Computed values

## IrPSe₄ in P2/m, no. 10
r²SCAN+rVV10 results
E_f: -0.3 eV atom⁻¹